Calculated properties

the gas-phase dissociation Co(acac)(CO) → Co(CO) + acac, acac: acetylacetonato by PBE0-D3(BJ)//ωB97X-D3(BJ) (remark: not checked against measurements) → bond dissociation energy at 0 K 4.53 eV
gas-phase dissociation LaCp2(SiH3) → LaCp(SiH3) + Cp by ωB97M-V//ωB97X-D3(BJ) (remark: not checked against measurements) → bond dissociation energy at 0 K 4.55 eV
gas-phase dissociation Si(OMe)3(dmp) → Si(OMe)2(dmp) + OCH3, dmp: 3-dimethylaminopropyl by r²SCAN-D4//ωB97X-D3(BJ) (remark: not checked against measurements) → bond dissociation energy at 0 K 4.72 eV
the gas-phase dissociation SnCl3(SMe) → SnCl2(SMe) + Cl by CCSD(T)//ωB97X-D3(BJ) (remark: not checked against measurements) → bond dissociation energy at 0 K 3.61 eV